Sc5GeSe5 (space group C2/m)
functional: r²SCAN
bulk modulus K: 73 GPa

Y6Co2Pt (space group Immm)
functional: r²SCAN
Fermi-level DOS projected onto Y 4d orbitals (per eV per Y atom): 0.81
Fermi-level DOS projected onto Co 3d orbitals (per eV per Co atom): 0.56
Fermi-level DOS projected onto Pt 5d orbitals (per eV per Pt atom): 0.11

Hf4TiRh3 (space group Pmmm)
functional: r²SCAN
average atomic basin volume of hafnium from Bader analysis: 15.2 Å^3
average atomic basin volume of titanium from Bader analysis: 13.6 Å^3
average atomic basin volume of rhodium from Bader analysis: 22.4 Å^3

Cu3Cr8SnS16 (space group R3m)
functional: r²SCAN
theoretical energy gap including spin-orbit interaction: 0.00 eV